Simulation summary

Crystal, Symmetry, Method, Result
Y5Pt2Sb, I4/mcm, DFT-r2SCAN, EFG Vzz (Sb) 0.40 ×10²¹ V/m²; asymmetry parameter η of the Sb EFG tensor 0.00; size of the Sb NMR quadrupolar coupling CQ 5.28 MHz; highest zero-field quadrupole resonance frequency of the Sb nuclei 1.58 MHz
Sc6PSe5, C2/m, DFT-r2SCAN, "3d orbital population per Sc atom (occupied states) 1.9; scandium 3d band centre (filled states only, Fermi level at zero) -3.13 eV; 3p orbital population per P atom (occupied states) 4.0; phosphorus 3p band centre (filled states only, Fermi level at zero) -3.89 eV; 4p orbital population per Se atom (occupied states) 4.8; selenium 4p band centre (filled states only, Fermi level at zero) -4.90 eV"
La4IrTe2S, P2/m, r2SCAN+rVV10, "optical dielectric constant (real part, 633 nm) 6.7; imaginary part of the dielectric constant at a wavelength of 633 nm 4.0"
TbAsS, Pnma, DFT-r2SCAN, reflectance at a wavelength of 450 nm 37 %; reflectance at a wavelength of 550 nm 44 %; reflectance at a wavelength of 633 nm 48 %; reflectance at a wavelength of 650 nm 48 %
Ba4Ge2Te5Se3, P1, r2SCAN+rVV10, electron effective mass along the c axis 0.32 m_e; me*[100] 0.58 m_e; electron effective mass m* parallel to the reciprocal axis b* 22 m_e
RbCdP, P-6m2, r2SCAN+rVV10, energy separation between the two highest valence bands 0.00 eV
Li2SrNpBr8, P-1, r2SCAN+U, E_form -1.83 eV/atom
Li2MgNpS4, P2/m, DFT-r2SCAN, calculated direct gap Eg^dir 1.36 eV; calculated E_gap with SO coupling 1.11 eV
LaCu9Zn2, I4_1/amd, DFT-r2SCAN, 400–700 nm absorption cross section per volume of a sphere in water in the small-particle limit 21 μm²/μm³; 700–1350 nm absorption cross section per volume of a sphere in water in the small-particle limit 2.3 μm²/μm³
Sc5Ru4Al, P4/mmm, DFT-r2SCAN, incompressibility 129 GPa
LiIn(CN2)2, Pbcn, DFT-r2SCAN, C–N nearest-neighbor distance 1.21 Å; In–N nearest-neighbor distance 2.21 Å; Li–N nearest-neighbor distance 2.23 Å
LaNiRuGe2, I-4m2, DFT-r2SCAN, cell volume per atom 18.1 Å^3/atom